Calculated properties

When a neutral S vacancy (site 3 of 3) in WMoS3Se in Imm2 (24-atom cell, from the pure elements) is calculated with r2SCAN-L (remark: doubtful: it includes the strain energy of another functional's geometry), the defect formation energy is 3.08 eV.
When a Sr substitutional on K (Sr_{K}) in rubidium potassium silver antimonide (Rb2KAg3Sb2) in R-3m, no. 166 (1 in 4) is calculated with GGA-PBEsol (remark: doubtful), the ΔE_sub is 0.34 eV.
When the (10-10) surface of Ca3Mg4 in P63/m (8.1 Å film) is calculated with r2SCAN+D3(BJ), the calculated energy gap is 0.00 eV.
We ran GGA-PBEsol on the (110) surface of GaAl2As3 in Cmc21 (12.0 Å film) and found that its γ_surf is 0.67 J/m2.